According to ωB97M-V/SMD//B3LYP-D4 with 12 explicit outer waters and a learned potential's vibrations, the aqueous conversion of [Zr(C4H4O5)(H2O)5]²⁺ (capped trigonal prismatic, singlet, ligand bound by 1 alcohol O and 1 carboxyl O, protonated at carboxyl O) to [Zr(C4H4O5)(H2O)6]²⁺ (dodecahedral, singlet, ligand bound by 1 alcohol O and 1 carboxyl O, protonated at carboxyl O) (balanced by liquid water; ligand, in any protonation state: L-malate) (remark: not checked against measurements; unsure by about 10 kJ/mol) has a standard ΔG at 25 °C of 8.0 kJ mol⁻¹. According to r²SCAN, an aluminum–hafnium defect pair (Al_La–Hf_La) in A-lanthanum(III) oxide (charge +1, C1 but nearly Cs symmetry, atom: the defect's Al, with 4 O as neighbours) has an Einstein frequency along the stiffest axis (all other atoms fixed) of 526 cm⁻¹, a middle principal Einstein frequency of the atom with the rest of the lattice held fixed of 479 cm⁻¹ and a single-atom vibrational frequency in the softest direction with all other atoms frozen of 443 cm⁻¹. At the binary-encounter-Bethe (BEB) theory on Hartree-Fock orbitals with an ωB97M-V threshold level, gaseous Co(NH2)(cod) (name: amido(1,5-cyclooctadiene)cobalt) (remark: not checked against measurements) shows a total cross section for ionization by electron impact at 50 eV of 22.2 Å², a total cross section for ionization by electron impact at 70 eV of 24.0 Å², a total cross section for ionization by electron impact at 100 eV of 23.8 Å², a total cross section for ionization by electron impact at 200 eV of 19.6 Å², a total cross section for ionization by electron impact at 500 eV of 11.9 Å² and a total cross section for ionization by electron impact at 1000 eV of 7.35 Å². According to RPBE, a single W adatom on Rh(111) under 1.5% of biaxial compression (remark: the same calculation in r2SCAN+rVV10 missed its lab check on metal adatoms) has an adatom binding energy relative to the free atom (negative = bound) of -5.772 eV. At the ωB97M-V/C-PCM//B3LYP-D4 with no outer waters and a literature proton hydration energy level, the aqueous half-reaction [VCl5(H2O)] + e⁻ ⇌ [VCl5(H2O)]⁻ (remark: the same calculation in ωB97M-V/SMD missed its lab check) shows a standard reduction potential vs. SHE of 3.04 V. According to r²SCAN+rVV10, rock salt AlN with Be on 16.7% of the cation sites and Si on 16.7% of the cation sites (stress-free, one quasi-random Al32Be8Si8N48 cell) has an effective coordination number of Al of 5.9, a mean bond length at Al sites of 1.998 Å, an effective coordination number of Si of 5.9, a mean bond length at Si sites of 1.910 Å, an effective coordination number of Be of 3.9 and a mean bond length at Be sites of 1.847 Å. According to HSE06 on r²SCAN geometries, an O atom (bonded to 3 Ga; 2.71 Å from the defect) at an O vacancy holding two H (charge 0; as two H on metals; the missing O was bonded to 3 Ga; nearest metals Ga at 1.7 Å, Ga at 1.9 Å, Ga at 2.0 Å, Ga at 3.2 Å and Zn at 3.2 Å) in non-crystalline Ga-Zn oxide of metal composition Ga:Zn = 5:1 (remark: such values missed their lab check; a learned potential made the glass; includes a lasting rearrangement of the glass) has an oxygen-17 quadrupolar coupling C_Q of 5.79 MHz. According to DD-PBE0 on HSE06 geometries, a tungsten–hydrogen defect pair (W_Hf–H_i) in monoclinic hafnium dioxide (space group P21/c, #14) (charge -1, spin 1, about C1 symmetry, nucleus: O with 1 W at 2.01 Å and 2 Hf at 2.01 to 2.08 Å, 2.01 Å from the atom with the most spin) has a ¹⁷O A_iso of -0.75 MHz, an axial component of the ¹⁷O hyperfine tensor, (A∥ − A_iso)/2 of 2.83 MHz, an e²qQ/h for ¹⁷O of -1.98 MHz and a spin density integrated over the atom's Voronoi cell of 0.093 electrons. According to r²SCAN, an O atom (bonded to 2 In and 2 Zn; 3.05 Å from the defect) (the higher in coupling of 2 such) at an O vacancy holding one H (charge -1; as H on metal; the missing O was bonded to 1 In, 1 Ga and 2 Zn; nearest metals Ga at 1.9 Å, Zn at 2.1 Å, In at 2.4 Å, Zn at 2.6 Å and In at 3.3 Å) in amorphous oxide with a metal composition of In:Ga:Zn = 1:1:4 (remark: such values missed their lab check; a learned potential made the glass; it may ionize in a larger cell; metals trap two of the electrons, and in HSE06 such forms are almost never as stable as charge +1) has an oxygen-17 quadrupolar coupling C_Q of 2.38 MHz and an asymmetry parameter η of the electric field gradient tensor of 0.85. At the RPBE//rev-vdW-DF2 level, the reaction H2* → 2 H* on Al-terminated γ-TiAl(110) precovered with 13.9 N per nm² (simulation cell of 1.37 nm² in the surface plane) (remark: the surface itself rearranges; the layer rearranges into a lower form than its reference; an adsorbed state may be short-lived; the layer has a lower arrangement that the search missed; counts from the reactant's rearranged layer; the top may be too high, as its layer is in a higher form than the reactant's; may include a further rebuilding of the surface; a lower path may have been missed) shows an activation barrier relative to the adsorbed reactant of 0.15 eV. According to r²SCAN+rVV10//rev-vdW-DF2, the reaction Ir(C2H4)2(acac)* → Ir(C2H4)2* + acac* on Ir(111) precovered with 11.2 Al per nm² (1.61 nm² cell, acac: acetylacetonate) (remark: the same calculation in rev-vdW-DF2 missed its lab check on clean surfaces' barriers; the surface itself rearranges; the search may have missed a lower arrangement of the layer; DFT didn't follow the whole path) has an ETS − E(gas-phase reactant) of -3.93 eV. According to r²SCAN molecular dynamics, one impact of a neutral 25 eV Xe atom on rearranged form of amorphous SiO2 with F (incident along the normal, on a line that passes 0.56 Å from F 1.4 Å below the top and 0.92 Å from Si 2.3 Å below the top, slab at 0 K, depths below the host's highest atom, negative above it) (remark: the total energy wasn't well conserved; one trajectory, not a mean; a learned potential made the glass) has a kinetic energy carried by the projectile 1.3 fs into the trajectory of 25.03 eV, a kinetic energy carried by the projectile 11.6 fs into the trajectory of 24.89 eV, a kinetic energy carried by the projectile 22.4 fs into the trajectory of 23.65 eV, a kinetic energy carried by the projectile 33.9 fs into the trajectory of 18.23 eV, a kinetic energy carried by the projectile 47.1 fs into the trajectory of 12.39 eV and a kinetic energy carried by the projectile 63.3 fs into the trajectory of 8.00 eV. According to r²SCAN with half a core hole, an O atom (neighbours Zn at 1.95 Å (which has 4 O), Zn at 1.97 Å (4 O), Zn at 2.00 Å (4 O), Zn at 2.14 Å (4 O)) in non-crystalline Ga-Zn oxide of metal composition Ga:Zn = 1:5 (defect-free, melt-quenched sample 5, broadened by 1 eV, energy scale aligned to the experimental peak of ZnO) (remark: such values missed their lab check; a learned potential made the glass) has an onset energy of the oxygen K-edge NEXAFS spectrum at the 0.25 Mb level of 531.69 eV, a center of gravity of the O K-edge absorption from 528 to 548 eV of 538.80 eV, an E_peak (O K-edge XAS, peak 1 of 4) of 533.9 eV, an energy of the 2nd of 4 peaks in the O K-edge XANES of 537.4 eV, an O K-edge absorption peak energy (3rd of 4 peaks) of 540.8 eV and a X-ray absorption peak energy Ep (O K edge, 4th of 4 peaks) of 543.0 eV. According to LC-ωPBE-D3(BJ)/SMD//B3LYP-D4, aqueous Si-O scission with OH⁻ as the etching species (Si(OSiH3)(OH)2-OSiH3 cluster for SiO2) (associative attack at 1 molar etchant, with 6 more water molecules included explicitly) (remark: this method missed its lab check; the change with temperature is unreliable) has a log10 of the per-bond transition state theory rate in s⁻¹ at 80 °C in 1 M etchant of 2.5. According to r²SCAN, a gold interstitial in zirconium monocarbide (space group Fm-3m, #225) (remark: not checked against measurements; it pushes an atom of C off its site) has a solution energy of Au relative to bulk Au of 6.50 eV. According to GGA-PBEsol, diffusion of the pair of substitutional Ta and a vacancy on Si sites in bulk fluorite NiSi2 (remark: not checked against measurements) has an E_mig of 1.44 eV. At the HSE level, a sulfur–titanium defect pair (S_N–Ti_Al) in aluminium nitride (charge +1, spin 1/2, about Cs symmetry, nucleus: N with 3 Al at 1.86 to 1.88 Å and 1 Ti at 1.99 Å, 1.99 Å from the atom with the most spin, mean of 2 alike) shows an a_iso(¹⁴N) of -2.09 MHz, a dipolar hyperfine coupling T of ¹⁴N (A∥ = A_iso + 2T) of 1.45 MHz, a ¹⁴N NQCC of -0.71 MHz, a ηQ of 0.50, a spin density integrated over the atom's Voronoi cell of 0.027 electrons and a s-orbital spin population in the atom's PAW sphere of -0.001 electrons. At the r²SCAN level, a zinc vacancy in zinc(II) selenide (net magnetization 0 μB (q = 0), 1 μB (q = -1), metastable geometry for q = -1) (remark: the spin is unsure; one vibration describes it poorly; one charge would lose its carrier to a band; from an extrapolated curve; such values missed their lab check) shows a Huang–Rhys factor on the q = 0 potential energy surface, starting from the q = -1 structure of 58. According to r²SCAN, a free-standing 1.68 nm thick (100) film of PdSi (space group Pnma) (24 atomic layers, both faces Si-terminated and cut 0.97 Å above the next Pd layer, 300 K, current along [001]) (remark: not checked against measurements) has a Sharvin conductance per unit width with EF shifted by -0.2 eV of 7.53 G₀/nm, a Sharvin conductance per unit width with EF shifted by -0.1 eV of 8.45 G₀/nm, a Sharvin conductance per unit width with EF shifted by +0.1 eV of 6.96 G₀/nm and a Sharvin conductance per unit width with EF shifted by +0.2 eV of 6.34 G₀/nm. At the TASK level, an H-decorated As vacancy near the Al2O3 interface on the In-terminated InAs(001) surface (2.0 Å inside InAs from interface 1, the cation-terminated top InAs (001) surface capped by Al2O3) (remark: one site in one model; shallow levels aren't counted; the passivant doesn't stay bonded at the defect; includes a wider rearrangement of the stack; its depth differs with its charge) shows a most stable defect charge state with the Fermi energy at the valence-band maximum of InAs of 2 e and a stable charge state at the CBM of InAs of -2 e. According to RPBE//rev-vdW-DF2, HCO adsorbed on Ru(0001) precovered with 4.9 C2H5 per nm² (1.02 nm² cell) (remark: the same calculation in rev-vdW-DF2 missed its lab check on clean surfaces; an adsorbed state may be short-lived; the layer has a lower arrangement that the search missed; the search may have missed a lower arrangement of the layer) has a ΔΔE_ads vs. clean surface (positive = weaker binding) of 0.28 eV. According to LAK on r²SCAN geometries, an O atom (neighbours Ga at 1.80 Å (which has 3 O), Ga at 1.83 Å (4 O), Ga at 2.17 Å (5 O); 2.6 Å from the defect) at an O vacancy holding two H (charge 0; as two H on metals; the missing O was bonded to 3 Ga; nearest metals Ga at 1.8 Å, Ga at 1.9 Å, Ga at 2.0 Å, Ga at 2.8 Å and Ga at 3.2 Å) in amorphous-phase Ga2O3 (remark: such values missed their lab check; a learned potential made the glass) has an oxygen-17 quadrupolar coupling C_Q of 5.47 MHz and an asymmetry parameter η of the electric field gradient tensor of 0.28. At the rev-vdW-DF2 level, the reaction TaCp(NH)* → TaCpN* + H* on N-terminated ε-TaN(10-11) (remark: the barrier may be too low, as DFT didn't follow the whole path) shows a N-H bond length in the transition state (breaking bond) of 1.39 Å, a modulus of the imaginary harmonic frequency of the transition structure on a rigid slab of 1220 cm⁻¹, a q_ads(TS), net Bader charge of -0.39 e and a zero-point energy contribution to the forward activation barrier of -0.10 eV. According to ωB97M-V/SMD//B3LYP-D4, the aqueous cleavage of the Si-N bond of Si(OPO(OH)2)(OH)2-NHSiH3 (a cluster model of nitride in phosphoric acid) by HF with H3PO4 (3 further explicit waters, etchant at 1 mol/L, its parts already together, associative path) (remark: this method missed its lab check) has a relative Gibbs energy of the pre-reactive complex (25 °C, separated reactants as zero) of 3.8 kJ mol⁻¹, a ΔG_TS1 relative to the sum of the isolated reactants (Si–O bond making, T = 25 °C) of 19.3 kJ mol⁻¹, a ΔG for forming the first intermediate, an adduct, from the separate reactants at 25 °C of -12.6 kJ mol⁻¹, a ΔG‡ of TS2 (Si–F bond making with H transfer, 25 °C) measured from the separated reactants of 17.3 kJ mol⁻¹, a second-intermediate free energy referenced to the free reactants (adduct, 25 °C) of -44.1 kJ mol⁻¹ and a G(TS3, Si-O breaking) − ΣG(isolated reactants) at 25 °C of 8.4 kJ mol⁻¹.